Computed values

With PBEsol, we obtain for an YTiF6(001) slab in Fm-3m, No. 225 (8.2 Å thick) an ionization potential of 3.92 eV. Calculations on a film, in (100) orientation, of K2CaBr4 (~12 Å thick, indexed on the ordered crystal's axes, outermost Br replaced by Cl) with r2SCAN yield an ionization potential of 6.28 eV. With vdW-DF-C09, we obtain for the (010) surface of HgZnS2 in Pmc21 (6.9 Å film) an ionization potential of 5.68 eV. With PBEsol, we obtain for a Pb4SnS2Se3(010) slab in Cm, No. 8 (6.4 Å thick) an ionization potential of 4.40 eV. With HSE06+D3, we obtain for a sheet of Sr2SnI6 in C2/m (2 layers) an ionization potential of 6.58 eV. Calculations on an InGa4As3Sb2(11-20) slab in R3m, No. 160 (4.2 Å thick) with r2SCAN yield an ionization potential of 5.27 eV. With SCAN+rVV10, we obtain for the (010) surface of Ga5PAs3Sb in Imm2 (6.1 Å film) an ionization potential of 4.86 eV. Calculations on a Ba3Si2As4(001) slab in C2/c, No. 15 (9.7 Å thick) with PBEsol yield an ionization potential of 3.82 eV.